Simulation summary

Compound & Space group & Case & measured & Method & Remark & Result \\
\hline
Zn8La4C4AsP3 & I4mm & - & - & DFT (PBE) & doubtful & density of states within about 0.4 eV of the Fermi level 0.144 states/eV per atom \\
rutile CrO2 & P42/mnm & neutral Cr vacancy, 24-atom cell & - & DFT (r2SCAN) & - & mean outward shift of the defect site's first shell of neighbours 0.158 Å; largest shift of a host atom 0.217 Å \\
zinc-blende GeSi & - & neutral Ge-on-Si antisite, supercell size: 32 atoms, chemical potential limit: Si-rich & - & DFT (PBE) & doubtful: it includes the strain energy of another functional's geometry & formation energy -0.07 eV \\
MoN$_{2}$W & P3m1 & neutral Mo vacancy defect (site 2 of 2), 32-site supercell, all Δμ = 0 relative to the elemental phases & - & DFT (PBE) & - & formation energy 0.22 eV \\
cubic lithium sulfide(111) slab & - & 16.5 Å thick film & - & DFT (PBEsol) & doubtful: it includes the strain energy of another functional's geometry & surface energy 0.39 J/m2 \\
Al$_{2}$NP(11$\bar{2}$0) slab & P3m1 & 5.2 Å thick film & - & hybrid DFT (HSE06) & - & ionization potential 5.89 eV \\
Ir$_{3}$Pt & Cmmm & Ag at the Pt position, 1 of 8 replaced & - & DFT (PBE) & - & substitution energy 1.08 eV \\
NiSiAs & F-43m & (110) surface, 9.9 Å film & - & revPBE & - & work function 4.51 eV \\
AlCNb$_{2}$ MAX phase & - & - & - & vdW-DF-cx & - & density of states within about 0.4 eV of the Fermi level 0.369 states/eV per atom \\
antimony telluride & R$\bar{3}$m & free-standing 2D crystal, 3-layer-thick film & - & hybrid DFT (HSE06) & - & electron affinity 4.30 eV \\
NbO$_{8}$TaY$_{2}$ & P$\bar{1}$ & - & - & DFT (r2SCAN) & - & computed band gap 2.84 eV \\
monoclinic AlNbO4 & C2/m & (001) surface, 6.2 Å film & - & DFT (PBE) & - & electron affinity 3.16 eV \\
Au$_{3}$Na & Fm$\bar{3}$m & - & - & DFT (PBEsol) & doubtful: the cell and its end members may not have kept one structure & energy of mixing from Au and Na in the Im-3m structure -113.4 meV/atom \\
Al$_{3}$N$_{4}$Sc & P3m1 & Cd at the Al position (site 1 of 3), 1 of 12 replaced & - & HSE03 & - & computed widest gap near the Fermi level 2.721 eV; computed gap between filled and empty levels 0.000 eV; largest spin moment on one atom 0.233 μB \\
BaGeO$_{6}$SrZr & F$\bar{4}$3m & La at the Ba position, 1 of 4 replaced & - & PET-MAD-S 1.6 (machine-learned potential) & - & substitution energy -1.06 eV \\
C$_{2}$HfNb(10$\bar{1}$0) slab & R$\bar{3}$m & 5.5 Å thick film & - & DFT (PBE) & - & work function 4.04 eV \\
HfSeTe & P3m1 & free-standing 2D crystal, 2-layer-thick film & - & DFT (PBE) & - & density of states within about 0.2 eV of the Fermi level 0.219 states/eV per atom \\
CNTiW(11$\bar{2}$0) slab & P3m1 & 4.3 Å thick film & - & DFT (LDA) & - & work function 4.32 eV \\
magnesium oxide & F$\bar{4}$3m & - & MgO (Fm-3m): band gap = 7.8 eV (direct) & PBE0@PBE & - & computed band gap 5.93 eV \\
In3GaSb3N & Pm & - & - & PET-OMat-S (machine-learned potential) & - & bulk modulus 44 GPa \\
CO$_{8}$Si$_{3}$ & C2 & - & - & DFT (PBEsol) & - & density 2.651 g/cm³; mean distance to the nearest neighbour 1.522 Å; lattice constant a 6.569 Å; lattice constant b 6.560 Å; lattice constant c 6.519 Å; β of the conventional cell 90.32 ° \\
nickel & - & slab cut parallel to the (0001) plane, ~10 Å thick, outermost Ni replaced by Au & - & DFT (LDA) & - & density of states within about 0.2 eV of the Fermi level 1.333 states/eV per atom; spin polarisation near the Fermi level -73.29 %; largest spin moment on one atom 0.669 μB \\
CeCu2Ge2 (cerium copper germanide) & I4/mmm, no. 139 & (100) surface, 4.2 Å film & - & DFT (PBE) & - & density of states within about 0.2 eV of the Fermi level 1.518 states/eV per atom; spin polarisation near the Fermi level 75.74 %; largest spin moment on one atom 0.868 μB \\
HfTiV2O8 & P1 & - & - & AM05 & doubtful: it includes the strain energy of another functional's geometry & energy of mixing from HfVO4 and TiVO4 in the Pc structure 18.32 meV/atom \\
B$_{2}$FeNi(010) slab & Pmn2$_{1}$ & 20.8 Å thick film & - & DFT (PBE) & doubtful & computed band gap 0.00 eV \\
Ga4PN3 & P-43m & C substituting for N, 1 in 12 & - & DFT (r2SCAN) & - & substitution energy 2.73 eV \\
Ni2GeSi & P21/m & (010) surface, 6.8 Å film & - & DFT (PBEsol) & - & work function 4.70 eV \\
Be$_{3}$O$_{4}$Zn(010) slab & Amm2 & 10.2 Å thick film & - & DFT (LDA) & - & work function 4.95 eV \\
CsCl-type AgLi(110) slab & Pm$\bar{3}$m & 6.7 Å thick film & - & DFT (LDA) & doubtful: it includes the strain energy of another functional's geometry & surface energy 0.82 J/m2 \\
cotunnite-type CaH2 & Pnma & (010) surface, 8.8 Å film & - & SCAN & - & electron affinity 0.95 eV \\
Mo$_{4}$S$_{3}$Se$_{4}$Te & P3m1 & - & - & r2SCAN+rVV10 & - & computed gap between filled and empty levels 0.000 eV \\
FeB-type lanthanum monosilicide(010) slab & - & 7.9 Å thick film & - & PBE+D4 & - & density of states within about 0.2 eV of the Fermi level 0.705 states/eV per atom \\